{"compound": "aqueous [Co(C2O4)(OH)(H2O)3] complex", "system": "octahedral, singlet, ligand bound by 2 carboxyl O; ligand, in any protonation state: oxalate", "method": "B3LYP-D4/C-PCM with 12 explicit outer waters", "mean Co–O_carboxyl distance [Å]": 1.897, "mean Co–O(hydroxo) distance [Å]": 1.874, "average cobalt–water bond length [Å]": 1.945, "total number of HBs donated to the outer solvating waters": 5, "number of H-bonds accepted from outer-shell waters": 5}